Nb2O5 (niobium pentoxide) in P-1, #2, at 4 gigapascals
functional: r²SCAN+D3(BJ)
effective mass of electrons: 0.96 m_e
experimental value: Nb2O5 (α): electron mass 4 m_e (oxygen-deficient, n-type, Seebeck effect)

SrMgSn2O6 in R3, #146
functional: r²SCAN
effective mass of electrons: 0.32 m_e

C6H16O14 in P-1, at 1 GPa
functional: rVV10
effective mass of electrons: 0.67 m_e

C10H4N4S4 in P2_1/c, #14, at 6 gigapascals
functional: rVV10
effective mass of electrons: 2.30 m_e

Ba2CoHgO4 in P2/m, #10
functional: r²SCAN
remark: doubtful
effective mass of electrons: 4.75 m_e

MgIn2S4 (magnesium indium sulfide) in R-3m, #166
functional: r²SCAN+rVV10
effective mass of electrons: 0.20 m_e

MgPb3Se4 in P-43m, #215
functional: WC
effective mass of electrons: 0.54 m_e

MgMn2NbO6 in P1, #1
functional: r²SCAN+rVV10
remark: doubtful
effective mass of electrons: 3.28 m_e

Sr2Sc2O5 in P4/mmm
functional: PBEsol
effective mass of electrons: 0.74 m_e

C16H6S6 in C2/c, #15, at 1.5 gigapascals
functional: LDA
effective mass of electrons: 2.33 m_e

BaPbSn2O6 in Amm2, #38, biaxial ε∥ = -1%, (001) plane
functional: PBEsol
effective mass of electrons: 0.26 m_e

C16H4Cl4N4 in P-1, at 2 GPa
functional: r²SCAN+D3(BJ)-ATM
effective mass of electrons: 1.63 m_e

NaMgYI6 in P312, #149, lattice fixed to that of NaMgBiI6
functional: MN15-L
effective mass of electrons: 0.74 m_e

NaBaHgSb in F-43m, #216
functional: HSE06
effective mass of electrons: 0.20 m_e

Be2AlGaSi2As6 in P1, #1
functional: PBEsol
remark: doubtful
effective mass of electrons: 0.34 m_e

1T-Gd2CCl2 in P-3m1
functional: HSE06+D3(BJ)
effective mass of electrons: 0.38 m_e

Li4Nb4SO7 in Cm, +2.25% biaxial strain in the (001) plane, other dimensions held
functional: PBEsol
effective mass of electrons: 2.69 m_e

K2NbVS4 in P-6m2, #187
functional: TM
remark: doubtful: the gap is so narrow that the bands may be inverted
effective mass of electrons: 0.89 m_e

Lu2CCl2 in R-3m, #166, +2% axial strain in the [1-100] direction
functional: TASK
remark: doubtful
effective mass of electrons: 0.52 m_e

Sb2Sc2Se3Te3 in R3m
functional: rev-vdW-DF2
remark: doubtful: the gap is so narrow that the bands may be inverted
effective mass of electrons: 0.66 m_e

Li2HgSiSSe3 in Cm
functional: r²SCAN
effective mass of electrons: 0.21 m_e

RaAs2O6 in P-31m, #162, +2.4% axial strain in the [1-100] direction
functional: SOGGA
effective mass of electrons: 0.40 m_e

LiScRhSb in F-43m
functional: r²SCAN
effective mass of electrons: 0.48 m_e

C14H12Br4 in P-1
functional: r²SCAN+D3(BJ)
effective mass of electrons: 1.03 m_e

HgN3 (mercurous azide) in P2_1/c, #14, at 1.5 gigapascals
functional: rev-vdW-DF2
effective mass of electrons: 1.41 m_e

C8H12 in C2/c, #15, at 6 gigapascals
functional: HISS
effective mass of electrons: 0.90 m_e

Mg2Al2MnS6 in C2/m, #12
functional: BEEF-vdW
effective mass of electrons: 0.69 m_e

La6BiSbO6 in Cm, #8
functional: r²SCAN
effective mass of electrons: 0.86 m_e

Hf3ZrS8 in R-3m, +2.4% uniaxial strain along [1-100]
functional: HSE06+D3
effective mass of electrons: 0.49 m_e

CsNa2AsSe4 in I-42m, #121
functional: AK13
effective mass of electrons: 1.44 m_e

BaCaNH in P6_3mc, #186, +1.2% axial strain in the [0001] direction
functional: TASK
effective mass of electrons: 2.72 m_e

BaSi7P10 in P1, #1
functional: SCAN
effective mass of electrons: 0.34 m_e